{"formula": "InGaN2", "sg": "No. 166", "xc": "GFN1-xTB (tight binding)", "V/N [Å³/atom]": 13}
{"formula": "Mn4ZnGa3Ge4", "sg": "Amm2", "xc": "MACE-MPA-0 (machine-learned potential)", "V/N [Å³/atom]": 15}
{"formula": "SrRhCl6", "sg": "R-3m", "xc": "PBEsol", "max. atomic spin moment ms [Bohr magnetons]": 0.526}
{"formula": "Ba3Ca", "sg": "No. 225", "xc": "PBEsol", "crystallographic density Dx [g/cm3]": 3.539, "avg. NN distance rNN [Å]": 4.099, "lattice parameter a [Å]": 9.467, "mean distance between the calcium site and the 12 closest atoms [Å]": 4.311}
{"formula": "KRhTe2", "sg": "No. 164", "xc": "optB86b-vdW", "V/N [Å³/atom]": 28}
{"formula": "La2LuAlO6", "sg": "No. 148", "xc": "HSE06+BSE", "remark": "doubtful", "electron–hole binding energy of the lowest direct excitonic state [eV]": 0.567, "photon energy of the first optically allowed exciton resonance [eV]": 5.593, "real part of the complex refractive index at 589 nm with excitonic effects": 2.129}
{"formula": "YTlGeI6", "sg": "No. 149", "xc": "LDA", "E_f [eV per atom]": -1.2}
{"formula": "Mg5PdZn", "sg": "No. 123", "xc": "PET-OMat-S (machine-learned potential)", "E_f [eV per atom]": -0.2}
{"formula": "BaMgPH", "sg": "P63mc", "case": "-2% biaxial strain in the (0001) plane", "xc": "r²SCAN+D3(BJ)", "V/N [Å³/atom]": 22}
{"formula": "SnSi5", "sg": "I-4m2", "case": "at 1.5 GPa", "xc": "PBEsol", "softest optical mode frequency at q = 0 (negative if unstable) [cm^-1]": 76.92, "average κL at room temperature [W m⁻¹ K⁻¹]": 37.45, "κL (⊥ c, 300 K) [W m⁻¹ K⁻¹]": 43.63, "average κL at room temperature (isotopically pure) [W m⁻¹ K⁻¹]": 40.48}
{"formula": "Sc2InGaN4", "sg": "Pm", "xc": "SOGGA", "E_f [eV per atom]": -1.0}
{"formula": "SrZn2GeSi", "sg": "I4mm", "xc": "MS-PBEl", "electronic density of states near the Fermi level (within about 0.2 eV) [states/eV per atom]": 0.190}
{"formula": "Eu4SSe2Te", "sg": "No. 65", "xc": "SevenNet-0 (machine-learned potential)", "remark": "without LO-TO splitting", "highest phonon wavenumber at q = 0 (without LO–TO splitting) [cm^-1]": 174}
{"formula": "TiTa5C3", "sg": "No. 146", "xc": "r2SCAN", "E_f [eV per atom]": -0.7}
{"formula": "Ta2O5", "sg": "No. 59", "case": "+3% uniaxial strain along [010], other dimensions held", "xc": "r2SCAN", "avg. NN distance rNN [Å]": 1.951, "minimum distance from O to its nearest neighbors [Å]": 1.928, "maximum first-shell O–neighbour separation r_max [Å]": 2.276}
{"formula": "SnSi6C", "sg": "No. 6", "xc": "WC", "E_f [eV per atom]": 0.2}